crystal & symmetry & system & functional & remark & N(E) within ~0.4 eV of E$_F$ [states/eV per atom] \\
\hline
Rh2Ni2AsP & P4mm & Cu substituting for Rh (next to 1 P), 1 in 8 & TM & doubtful: the cell isn't fully relaxed & 0.381 \\
CaScPt$_2$Al & I-4m2 & - & PBEsol & - & 0.560 \\